Simulation summary

When Al3Cu2 in P-3m1, no. 164 (averaged over orientations, single crystal with fully diffuse surfaces) is calculated with PBEsol + a Boltzmann size-effect model (remark: not checked against measurements; its bulk resistivity comes from a calculation that missed its lab check), the square-wire resistivity at 295 K (5 nm wide) is 33.8 μΩ cm, the square-wire resistivity at 295 K (10 nm wide) is 20.6 μΩ cm, the square-wire resistivity at 295 K (20 nm wide) is 13.8 μΩ cm and the square-wire resistivity at 295 K (50 nm wide) is 9.76 μΩ cm.